Computed values

When an O atom (bonded to 2 In and 1 Ga; 3.28 Å from the defect) at an O vacancy (charge +2; the missing O was bonded to 2 In, 1 Ga and 1 Zn; nearest metals In at 2.3 Å, Zn at 2.5 Å, In at 3.0 Å, Ga at 3.3 Å and Ga at 3.4 Å) in a-InGaZnO4 model prepared by cooling at 270 K/ps is calculated with HSE06 on r2SCAN geometries (remark: such values missed their lab check; a learned potential made the glass; includes a lasting rearrangement of the glass), the ¹⁷O QCC (C_Q) is 6.01 MHz.